r²SCAN on r²SCAN+rVV10 geometries predicts that the reaction Si-N + H2 → Si-H + H-N of one molecule with one Si-N bond in glassy Hf2Si2O5N2 (at one 1.71 Å bond picked for a low transition state, with the attacked Si bonded to 2 O and 2 N, and the leaving N to 1 Si and 3 Hf at angles of 84°, 123° and 134° to the bond) (remark: not checked against measurements; a learned potential made the glass; the search is unsure in glasses with a metal) has a ΔE(free molecule + empty glass → pre-reaction complex) of 0.19 eV. r²SCAN on r²SCAN+rVV10 geometries gives the reaction Si-C + HBr → Si-Br + H-C of one molecule with one Si-C bond in hydrogenated amorphous silicon carbide (SiC:H) with 42% H (modelled as Si40C44H60) (at one 1.9 Å bond picked for a low transition state, with the attacked Si bonded to 4 C, and the leaving C to 4 Si at angles of 84°, 104° and 136° to the bond) (remark: not checked against measurements; the glass is a bond-switching model; the molecule is no longer intact at the start) a ΔE(free molecule + empty glass → pre-reaction complex) of 0.35 eV. PBE0-D3(BJ) on r²SCAN+rVV10 geometries predicts that the reaction Si-N + HCl → Si-Cl + H-N of one molecule with one Si-N bond in glassy Si2N2O (at one 1.76 Å bond picked as typical, with the attacked Si bonded to 1 O and 3 N, and the leaving N to 3 Si at angles of 134° and 139° to the bond) (remark: not checked against measurements; a learned potential made the glass) has a ΔE(free molecule + empty glass → pre-reaction complex) of 2.19 eV. rev-vdW-DF2 on r²SCAN+rVV10 geometries predicts that the reaction B-N + H2S → B-SH + H-N of one molecule with one B-N bond in sp²-bonded amorphous phase of BN (at one 1.42 Å bond picked as typical, with the attacked B bonded to 3 N, and the leaving N to 3 B at angles of 102° and 115° to the bond) (remark: not checked against measurements; the glass is a bond-switching model) has a ΔE(free molecule + empty glass → pre-reaction complex) of 0.05 eV. r²SCAN+rVV10 predicts that the reaction Se-Se + H2 → Se-H + H-Se of one molecule with one Se-Se bond in glassy As2Se3 (at one 2.37 Å bond picked for a low transition state, with the attacked Se bonded to 1 Se and 1 As, and the leaving Se to 1 Se and 1 As at an angle of 86° to the bond) (remark: not checked against measurements; a learned potential made the glass) has a ΔE(free molecule + empty glass → pre-reaction complex) of 0.05 eV. rev-vdW-DF2 on r²SCAN+rVV10 geometries gives the reaction Si-Si + HCl → Si-Cl + H-Si of one molecule with one Si-Si bond in hydrogenated amorphous silicon, with 10% H (modelled as H12Si108) (at one 2.29 Å bond picked as typical, with the attacked Si bonded to 1 H and 3 Si, and the leaving Si to 4 Si at angles of 103°, 113° and 123° to the bond) (remark: not checked against measurements; a learned potential made the glass; some cells of the glass have a lower form) a ΔE(free molecule + empty glass → pre-reaction complex) of 0.84 eV. r²SCAN+rVV10 gives the reaction Si-CH3 + H2S → Si-SH + CH4 of one molecule with one Si-CH3 bond in porous OSG (SiCOH) with CH3/Si = 2/3 (Si27C18O45H54 cell) (at one 1.84 Å bond picked for a low transition state, with the attacked Si bonded to 3 O and 1 C, and the leaving C to 3 H and 1 Si at angles of 111°, 111° and 111° to the bond) (remark: not checked against measurements; the glass is a bond-switching model) a ΔE(free molecule + empty glass → pre-reaction complex) of -0.40 eV. rev-vdW-DF2 on r²SCAN+rVV10 geometries predicts that the reaction Al-O + H2 → Al-H + H-O of one molecule with one Al-O bond in glassy Al2SiO5 (at one 1.87 Å bond picked as typical, with the attacked Al bonded to 5 O, and the leaving O to 4 Al at angles of 84°, 123° and 138° to the bond) (remark: not checked against measurements; a learned potential made the glass; the search is unsure in glasses with a metal) has a ΔE(free molecule + empty glass → pre-reaction complex) of 0.31 eV. PBE0-D3(BJ) on r²SCAN+rVV10 geometries predicts that the reaction Ge-Ge + NH3 → Ge-NH2 + H-Ge of one molecule with one Ge-Ge bond in glassy GeSe (at one 2.6 Å bond picked as typical, with the attacked Ge bonded to 3 Se and 1 Ge, and the leaving Ge to 2 Se and 1 Ge at angles of 94° and 103° to the bond) (remark: not checked against measurements; a learned potential made the glass; other bonds change too) has a ΔE(free molecule + empty glass → pre-reaction complex) of 0.38 eV. r²SCAN on r²SCAN+rVV10 geometries predicts that the reaction Si-O + HBr → Si-Br + H-O of one molecule with one Si-O bond in amorphous SiO2 of ordinary density, built by bond switching (at one 1.62 Å bond picked for a low transition state, with the attacked Si bonded to 4 O, and the leaving O to 2 Si at an angle of 122° to the bond) (remark: not checked against measurements; the glass is a bond-switching model) has a ΔE(free molecule + empty glass → pre-reaction complex) of 0.49 eV. r²SCAN on r²SCAN+rVV10 geometries predicts that the reaction Si-CH3 + H2S → Si-SH + CH4 of one molecule with one Si-CH3 bond in organosilicate glass (SiCOH) with one methyl group to three Si (modelled as Si30C10O55H30) (at one 1.83 Å bond picked as typical, with the attacked Si bonded to 3 O and 1 C, and the leaving C to 3 H and 1 Si at angles of 110°, 111° and 112° to the bond) (remark: not checked against measurements; the glass is a bond-switching model) has a ΔE(free molecule + empty glass → pre-reaction complex) of -0.19 eV. rev-vdW-DF2 on r²SCAN+rVV10 geometries predicts that the reaction Si-O + H2 → Si-H + H-O of one molecule with one Si-O bond in glassy Si4O5N2 (at one 1.62 Å bond picked as typical, with the attacked Si bonded to 3 O and 1 N, and the leaving O to 2 Si at an angle of 124° to the bond) (remark: not checked against measurements; a learned potential made the glass) has a ΔE(free molecule + empty glass → pre-reaction complex) of -0.05 eV.